Simulation summary

| formula | symmetry | case | theory | remark | result |
|---|---|---|---|---|---|
| NiAl2 | P-3m1 | -0.8% uniaxial strain along [0001] | optB88-vdW | doubtful | mean Fermi velocity 5.887 10⁵ m/s |
| L12 Fe3Ni | Pm-3m | on the lattice of Fe3Pt | DFT (LDA) | - | mean Fermi velocity 2.362 10⁵ m/s; largest spin moment on one atom 1.728 μB |
| CoCuSnBi | P3m1 | - | rSCAN | doubtful | mean Fermi velocity 5.161 10⁵ m/s |
| cubic gold diantimonide | Fm-3m | - | r2SCAN+D4 | - | mean Fermi velocity 11.40 10⁵ m/s; elastic constant C11 86.54 GPa; elastic constant C12 79.27 GPa; elastic constant C44 -13.51 GPa |
| RuCoNiAl | F-43m | - | PW91 | - | mean Fermi velocity 1.900 10⁵ m/s; largest spin moment on one atom 1.096 μB |
| trigonal InAlNSb | P3m1 | strained +3% in shear between [11-20] and [1-100] | DFT-r2SCAN | doubtful | mean Fermi velocity 4.553 10⁵ m/s |
| hexagonal Mn-Pd compound MnPd | P-6m2 | - | RPBE | not the ground state; doubtful | mean Fermi velocity 5.733 10⁵ m/s |
| BaGe | Cmcm | - | DFT-r2SCAN | doubtful | mean Fermi velocity 2.854 10⁵ m/s |
| tetragonal W-Ta compound WTa₃ | P4/mmm | - | DFT-PBEsol | doubtful | mean Fermi velocity 5.908 10⁵ m/s |
| AgIn2N | P4/mmm | - | LAK | doubtful | mean Fermi velocity 4.628 10⁵ m/s |
| hexagonal Mg-Cd compound MgCd₃ | P-6m2 | - | RPBE | doubtful | mean Fermi velocity 10.58 10⁵ m/s |
| Heusler MnFe2Al | Fm-3m | - | DFT-PBE | not the ground state | mean Fermi velocity 1.226 10⁵ m/s; largest spin moment on one atom 2.131 μB |
| trigonal silver copper germanide (Ag₂CuGe) | P3m1 | at p = 5 GPa | DFT-PBE | doubtful | mean Fermi velocity 9.070 10⁵ m/s |
| Cu3Au-type Cu₃Pt | - | - | DFT-PBE | doubtful | mean Fermi velocity 5.371 10⁵ m/s |
| rhombohedral MgGePBi | R3m | ε_[1-100] = -0.8%, uniaxial | PBE+SOC | - | mean Fermi velocity 6.896 10⁵ m/s |
| Ga2NSb | P-4m2 | - | PBEsol+D3(BJ) | - | mean Fermi velocity 6.372 10⁵ m/s |